r²SCAN+rVV10 predicts that BiGe₅Te₄ in I4/mmm, tetragonal has an interband ε2 (0.5 eV) of 72, an interband ε2 (0.75 eV) of 101, an interband ε2 (1 eV) of 137, an interband ε2 (1.25 eV) of 122, an interband ε2 (1.5 eV) of 83 and an interband ε2 (2 eV) of 31.
r2SCAN gives Sc₂Pt₄GaAl in P3̄m1, trigonal an interband ε2 (0.5 eV) of 64, an interband ε2 (0.75 eV) of 46, an interband ε2 (1 eV) of 35, an interband ε2 (1.25 eV) of 17, an interband ε2 (1.5 eV) of 11 and an interband ε2 (2 eV) of 14.
r2SCAN gives Ti₃CAs in Cmcm, orthorhombic an interband ε2 (0.5 eV) of 41, an interband ε2 (0.75 eV) of 39, an interband ε2 (1 eV) of 33, an interband ε2 (1.25 eV) of 30, an interband ε2 (1.5 eV) of 26 and an interband ε2 (2 eV) of 18.
r2SCAN gives Zr4ZnIn in C2/m an interband ε2 (0.5 eV) of 67, an interband ε2 (0.75 eV) of 53, an interband ε2 (1 eV) of 36, an interband ε2 (1.25 eV) of 32, an interband ε2 (1.5 eV) of 25 and an interband ε2 (2 eV) of 19.